First-principles data

DFT (PBEsol) run on Cu2InGaO4 [P-3m1], at 6 gigapascals finished: volume change = -4.003 %
DFT (LDA) run on CoNiAl2 [P4/mmm], at 4 gigapascals finished: volume change = -1.948 %
DFT (PBEsol) run on C5Si7 [P3m1], at 6 gigapascals (remark: doubtful: the k-mesh, or the interpolation on it, may be too coarse) finished: volume change = -3.543 %
PBE+D3(BJ) run on NiClI [R3m], at 2 gigapascals finished: volume change = -6.350 %
DFT (PBE) run on Ta3NbRu4 [I4/mmm], at 4 gigapascals finished: volume change = -1.590 %
DFT (PBEsol) run on GeSi5N8 [R-3m], at 12 gigapascals finished: volume change = -3.648 %
DFT (r2SCAN) run on HfMoN2 [P-6m2], at 10 gigapascals finished: volume change = -3.005 %
rVV10 run on AlB3N4 [R3m], at 0.5 gigapascals finished: volume change = -1.613 %
DFT (PBE) run on PbAl2TiO6 [I-42m], at 20 gigapascals finished: volume change = -9.551 %
PBE+D3(BJ) run on Ga3NSe3 [P-62m], at 1.5 gigapascals finished: volume change = -10.27 %
DFT (PBEsol) run on Fe2Si [P6_3/mmc], at 1.5 gigapascals finished: volume change = -0.680 %
DFT (PBE) run on LaYGa2O6 [R32], at 15 gigapascals finished: volume change = -7.379 %